First-principles data

Ni5Cu4 [P-3m1], (0001) surface, slab: large
functional: BEEF-vdW, on RPBE's structures
COOH adsorption energy (BEEF-vdW): -0.07 eV
HCOO adsorption energy (BEEF-vdW): -0.96 eV
COOH adsorption energy minus HCOO adsorption energy using the BEEF-vdW functional: 0.89 eV

intermetallic VGa [P4/mmm], (101) surface plane
functional: BEEF-vdW, on RPBE's structures
COOH adsorption energy (BEEF-vdW): -1.04 eV
COOH adsorption energy minus HCOO adsorption energy using the BEEF-vdW functional: 1.07 eV
HCOO adsorption energy (BEEF-vdW): -2.11 eV

intermetallic SrAu11In [C2/m], (11-1) surface plane, slab: large
functional: BEEF-vdW, on RPBE's structures
COOH adsorption energy (BEEF-vdW): -1.02 eV
HCOO adsorption energy (BEEF-vdW): -1.86 eV
COOH adsorption energy minus HCOO adsorption energy using the BEEF-vdW functional: 0.839 eV

intermetallic CsAu2In5 [Immm], (103) surface plane
functional: BEEF-vdW, on RPBE's structures
remark: relaxed again to a volume 11% larger than its try's
COOH adsorption energy (BEEF-vdW): -0.30 eV
COOH adsorption energy minus HCOO adsorption energy using the BEEF-vdW functional: 1.36 eV
HCOO adsorption energy (BEEF-vdW): -1.65 eV

TiHg [P4/mmm], (101) surface
functional: BEEF-vdW, on RPBE's structures
COOH adsorption energy (BEEF-vdW): -1.60 eV
COOH adsorption energy minus HCOO adsorption energy using the BEEF-vdW functional: 1.27 eV
HCOO adsorption energy (BEEF-vdW): -2.87 eV